Calculated properties

crystal, space group, case, theory, result
YLiS2, R-3m, conduction electrons, r2SCAN + spin-orbit coupling, Seebeck coefficient at 600 K (doping 1e+18 per cm³) -612 μV/K; Seebeck coefficient at 600 K (doping 1e+19 per cm³) -414 μV/K; Seebeck coefficient at 600 K (doping 1e+20 per cm³) -223 μV/K; Seebeck coefficient at 600 K (doping 1e+21 per cm³) -75 μV/K
Ba4YSbO8, Cmmm, electrons, r2SCAN + spin-orbit coupling, Seebeck coefficient at 600 K (doping 1e+18 per cm³) -512 μV/K; Seebeck coefficient at 600 K (doping 1e+19 per cm³) -316 μV/K; Seebeck coefficient at 600 K (doping 1e+20 per cm³) -138 μV/K